Calculated properties

According to PBEsol, a (001)-oriented surface of Hf3C2N (Immm) (4.9 Å thick film) has a N(E) within ~0.2 eV of EF of 0.626 states/eV per atom.

According to WC, a (10-10)-oriented surface of Zr2BC (R-3m) (5.8 Å thick film) has a vacuum work function of 3.81 eV.

According to SevenNet-0 (machine-learned potential), the neutral S vacancy (VS) (site 1 of 3) in ordered ZnS0.5Se0.5 (Cm) (36-atom supercell, referenced to the pure elements) has a formation energy E_f of 3.63 eV.

According to PBEsol, the (10-10) surface of Li2HfF6 (P-31m) (4.3 Å film) has an ionisation energy of 8.68 eV.

At the PBE level, the neutral Ni vacancy (VNi) in NiSb2 (nickel antimonide) (Pnnm) (supercell of 24 atoms) shows a N(E) within ~0.4 eV of EF of 0.477 states/eV per atom.

At the SevenNet-l3i5 (machine-learned potential) level, ordered Na0.25Li0.75NbO3 (R3) shows a volume per atom of 12.1 Å³ per atom.

According to PET-OMat-S (machine-learned potential), Fe substituting for Ni in NiSi2 (Fm-3m) (1 in 16) has a substitution energy of -0.71 eV.

According to PET-MAD-S 1.6 (machine-learned potential), the (11-20) surface of PtCoO2 (R-3m) (5.6 Å film) has a surface energy γ of 2.15 J m-2.

According to PET-OMat-S (machine-learned potential), an In substitutional on Ti (InTi) in CsCl-type TiZn (site fraction 1/16) has a substitution energy of 0.81 eV.

According to r2SCAN, ordered Si1.5Ge1.5N4 (C2) has a Hill-averaged shear modulus GH of 136.1 GPa, a modulus of elasticity (Hill average) of 343.9 GPa, an ω_max(Γ) of the simulation cell of 932.0 cm-1, a formation energy referenced to the I-43d phases of Ge3N4 and Si3N4 of 1.610 meV per atom, a Hill-averaged Poisson ratio of 0.263 and a Vickers hardness (empirical model) of 20.55 GPa.

At the LDA level, YB4 (yttrium boride) (P4/mbm) shows a N(E) within ~0.4 eV of EF of 0.108 states/eV per atom.

According to LDA, a (100) thin film of Mo-Pt compound MoPt (~11 Å thick ({0001} of the parent hexagonal lattice), outermost Mo replaced by Co) has a calculated band-gap energy of 0.00 eV.